DFT results

amorphous In-Ga-Zn oxide (In:Ga:Zn = 3:1:2), O atom (bonded to 2 In and 1 Ga; 3.35 Å from the defect) at interstitial H (charge +1; as a hydroxyl; nearest metals Zn at 2.5 Å, Ga at 2.5 Å, In at 2.6 Å, In at 2.8 Å and In at 2.9 Å) by HSE06 on r2SCAN geometries (remark: such values missed their lab check; a learned potential made the glass) => ¹⁷O quadrupole coupling constant (C_Q) 5.40 MHz
Ge(100) (2×1) reconstructed surface with every dimer atom capped by one H, GeH4 adsorbed, surface cell area 1.28 nm² by HSE06-D3(BJ)//r2SCAN+rVV10 (remark: not checked against measurements) => adsorption energy of the intact molecule, negative when bound -0.32 eV
amorphous HfO2 capacitor with W(110) electrodes and 6.2 excess O atoms per nm², O atom (bonded to 4 Hf at 2.09 to 2.26 Å; 3.6 Å into the amorphous HfO2 from the electrode's outer plane) in a stack by PBEsol ΔSCF on r2SCAN geometries (remark: atoms' shifts narrowly missed their lab check; one small model of the interface; the stack has a lower, rebuilt form; the oxide's binding energies are probably too high) => O 1s core-level binding energy referenced to E_F and calibrated against one experimental peak 531.29 eV
OH-terminated amorphous HfO2 (6.7 OH nm⁻²), reaction O-H* + HfCp(NMe2)3 → O-Hf(C5H5)(NMe2)2* + HNMe2 (HfCp(NMe2)3 = (cyclopentadienyl)tris(dimethylamido)hafnium) at a full inhibitor layer of 3-hexyne (bound by hexyne + H* → C6H11*; 2.5 per nm²), surface cell area 1.19 nm² by rev-vdW-DF2//r2SCAN+rVV10 (remark: not checked against measurements; a surface atom is drawn up, over an unknown barrier; one patch of a glass that a learned potential made) => reaction energy from the separated reactants to the adsorbed products 0.73 eV, reaction energy to the fully separated products, referenced to the separated reactants 0.25 eV
CH3C(CH2)CH2 on Al/Rh-terminated RhAl(110) by r2SCAN+rVV10//rev-vdW-DF2 (remark: the same calculation in rev-vdW-DF2 missed its lab check) => ΔE_form (ref. CH4(g) and H2(g)) 3.05 eV
free-standing ZrO2 slab (parent phase: polar orthorhombic Pca21, orientation: (011), cation layers: 8), c as the polar axis, biaxial strain of +3%, OH⁻/H⁺ adsorbed on the positive/negative polar surfaces, 1 each per 40 Å² by r2SCAN+rVV10 (remark: not checked against measurements) => mean nearest-neighbor cation–anion distance in cation layer 1 from the polarization's positive face 2.102 Å, mean nearest-neighbor cation–anion distance in cation layer 2 from the polarization's positive face 2.166 Å, mean nearest-neighbor cation–anion distance in cation layer 3 from the polarization's positive face 2.163 Å, mean nearest-neighbor cation–anion distance in cation layer 4 from the polarization's positive face 2.156 Å, mean nearest-neighbor cation–anion distance in cation layer 5 from the polarization's positive face 2.151 Å, mean nearest-neighbor cation–anion distance in cation layer 6 from the polarization's positive face 2.150 Å
tricarbonyl(2,3-dimethylbutadiene)ruthenium adsorbed on bare Mo(110), coverage 0.89 per nm², intact by rev-vdW-DF2 (remark: at best metastable, as a reacted form is lower in r2SCAN+rVV10) => shortest Ru_ads–Mo_surf bond distance 2.75 Å
In-Ga-Zn oxide (amorphous, 4:2:3 metal atomic ratio), In atom (neighbours O at 2.16, 2.17, 2.20, 2.25 and 2.26 Å; H at 1.86 Å; nearest metal In at 3.16 Å; 1.86 Å from the defect) at interstitial H (charge -1; as H on metal; nearest metals In at 1.9 Å, In at 2.1 Å, In at 3.0 Å, Zn at 3.3 Å and Ga at 3.6 Å) by r2SCAN ΔSCF (remark: not checked against measurements; a learned potential made the glass; usually not the lowest form at this charge; without the cell's charged background, about 0.2 eV higher per unit of positive charge) => In 3d core-level shift (CLS) from the mean In binding energy in the pristine film -0.42 eV
a rearranged form of amorphous Al2O3 with OH, after adsorbing 3.6 HCl per nm², 1.11 nm² cell by r2SCAN+rVV10 (remark: a rebuilt layer, which a real surface needn't reach; one patch of a glass that a learned potential made) => number of cleaved back bonds in the supercell 3
amorphous In-Zn oxide (In:Zn = 1:2), In atom (bonded to 6 O; 3.99 Å from the defect) at an O vacancy holding two H (charge +2; as one H on metal and a hydroxyl; the missing O was bonded to 2 In and 2 Zn; nearest metals Zn at 2.0 Å, In at 2.1 Å, In at 2.6 Å, Zn at 3.0 Å and Zn at 3.0 Å) by r2SCAN meta-GGA (remark: not checked against measurements; a learned potential made the glass; without the cell's charged background, about 0.2 eV higher per unit of positive charge; with the core hole its sign may differ) => In 1s binding energy shift without final-state effects, relative to the In average in the defect-free film -0.07 eV, initial-state contribution to the In 1s binding energy shift, referenced to the same atom with no defect present 0.05 eV
gas-phase reaction GeMe3(NHEt) → GeHMe3 + HN=CHMe by PBE0-D3(BJ) (remark: not checked against measurements) => reaction enthalpy change, ΔH_rxn (298 K) 105.1 kJ/mol, reaction entropy at a temperature of 298 K and a pressure of 1 bar 154 J/(mol K)
the reaction CHCF2* → CCF2* + H* on Ir(111) by harmonic transition-state theory on RPBE//rev-vdW-DF2 => log10 of the forward rate coefficient in s⁻¹ at 200 °C 9.5, log10 of the forward rate coefficient in s⁻¹ at 300 °C 10.2, log10 of the forward rate coefficient in s⁻¹ at 400 °C 10.7, log10 of the reverse reaction rate per site in s⁻¹ at unit coverages and 300 °C 7.6
3C-SiC (space group F-43m), Mn on C's site by r2SCAN meta-GGA => unpaired-electron count n_unp at a net charge of +2 3, unpaired-electron count n_unp at a net charge of +1 2, unpaired-electron count n_unp at a net charge of 0 1, Mn local moment for q = +2 (PAW sphere) 2.54 μ_B, Mn local moment for q = +1 (PAW sphere) 1.93 μ_B, Mn local moment for q = 0 (PAW sphere) 1.22 μ_B
Si3Ge (P-4m2) with a substitutional C concentration of 2.5×10²⁰/cm³ (0.694% of Si lattice sites), ordered alloy, periodic array of neutral dopants, site beside 4 Si, at the undoped r2SCAN lattice, site symmetry -42m, no spin-orbit coupling by TASK on r2SCAN geometries (remark: not checked against measurements; another form is close in energy, and other methods may prefer it) => E_V(doped) − E_V(undoped) with the host cores aligned -0.002 eV, unfolded weight at the valence band edge E_v 98 %, atom-projected weight of C at the valence band edge E_V 0.4 %, E_C(doped) − E_C(undoped) with the host cores aligned -0.011 eV, retained spectral weight at the conduction band minimum (CBM) 99 %, C-projected weight of the conduction-band edge 0.0 %
hydrogen loss from EtCp on Rh(111) (EtCp_ad → cyclo[C(CHCH3)CHCHCHCH]_ad + H_ad) by harmonic transition-state theory on RPBE//rev-vdW-DF2 => log10 of the forward rate coefficient in s⁻¹ at 200 °C 8.9, log10 of the forward rate coefficient in s⁻¹ at 300 °C 9.7, log10 of the forward rate coefficient in s⁻¹ at 400 °C 10.2, log10 of the reverse reaction rate per site in s⁻¹ at unit coverages and 300 °C 6.7
clean strained Si(001)-(2×1), ε_∥ = +1.5%, reaction Te (adatom) + Si (top layer) → Te (top layer) + Si (adatom) (an adatom's exchange into the top layer), 2.44 nm² supercell by HSE06-D3(BJ)//r2SCAN+rVV10 (remark: not checked against measurements; a bare dimer is flat rather than buckled in some state; on this stretched face a flat dimer may be lower) => reaction energy (ΔE_rxn) 0.93 eV, ΔE_r to the product at the lowest-energy site found 0.54 eV
(001) facet of θ-CuAl2, Al-terminated, with adsorbed NH3, supercell area of 1.46 nm² by rev-vdW-DF2 => work function at an adsorbate density of 5.5 nm⁻² 2.29 eV, average QTAIM (Bader) charge per adsorbate at 5.5 nm⁻² -0.23 e
amorphous gallium zinc oxide with an atomic Ga:Zn ratio of 1:5, metal atom (of those within 4 Å) whose 1s level changes most at interstitial H (charge +1) by r2SCAN meta-GGA (remark: such values missed their lab check; a learned potential made the glass; some sites include a lasting rearrangement of the glass) => average magnitude of C_Q(⁶⁷Zn) over 6 such Zn sites 21.7 MHz, ⁶⁷Zn NMR quadrupolar coupling magnitude abs(C_Q), lowest of 6 Zn sites 14.1 MHz, upper end of the range of ⁶⁷Zn C_Q magnitudes across 6 sites occupied by zinc 32.6 MHz, SD (1σ) of abs(C_Q) for ⁶⁷Zn over 6 Zn sites 6.1 MHz
the transition state of the gas-phase ligand exchange TiF4 + Zn(C2H5)2 → Ti(C2H5)F3 + Zn(C2H5)F, singlet path by ωB97X-D3(BJ) => magnitude of the imaginary wavenumber 59 cm^-1, r(Ti–Zn) for the extra bond linking the two reactants 2.78 Å, Mayer bond order (MBO) of the additional Ti–Zn bond linking the reactants 0.13, Hirshfeld group charge Q of the atoms originating from the first reactant -0.23 e
HfO2:Ce in the polar orthorhombic phase at 6.25% cation substitution, the dopants filling adjacent (010) cation planes in turn, fully relaxed Hf30Ce2O64 supercell by r2SCAN+rVV10 => average volume per cation 33.60 Å³, mean polar displacement of the anions from their fluorite sites 0.282 Å
bare Si(100) p(2×2) surface with tilted dimers, C atom (bonded to 3 H and O; one of 4 alike) of intact adsorbed Ti(OMe)4, coverage = 0.85/nm2 by r2SCAN on r2SCAN+rVV10 geometries => net Bader charge of the carbon atom in the ground state 0.53 e, highest minus lowest initial-state C 1s core-level shift (CLS) among like atoms 0.25 eV
2H-AlN, Zr-H pair (Zr_{Al}–H_{i}), most stable configuration of each charge state by HSE06 hybrid DFT (remark: not checked against measurements) => minimum principal component of the elastic dipole tensor, charge state -1, Fermi level at the valence band maximum (positive for expansion) 7.4 eV, elastic dipole tensor, middle principal component, q = -1, E_F at VBM, positive if the defect expands the lattice 22.3 eV, maximum principal elastic dipole, charge -1, E_F − E_VBM = 0 (positive for expansion) 24.4 eV
amorphous InGaZnO4 of low density (4.75 g/cm³), O atom (bonded to 1 In, 1 Ga and 1 Zn at 1.83 to 2.09 Å), defect-free, quenched sample 8 by r2SCAN with semicore states (remark: such values missed their lab check; a learned potential made the glass) => ¹⁷O quadrupole coupling constant (C_Q) -3.33 MHz
pristine (110) facet of rutile-type TiO2, C atom (in C3H9Si; bonded to 3 H and Si; C-Si 1.87 Å) of the adsorbed product of the step SiMe3(NMe2) → SiMe3* + NMe2*, coverage = 0.87/nm2 by PBEsol ΔSCF on r2SCAN+rVV10 geometries (remark: not checked against measurements; the product may have lower forms) => C 1s CLS (reference: C bonded to 3 H and 1 Si in gaseous TMSDMA) -0.01 eV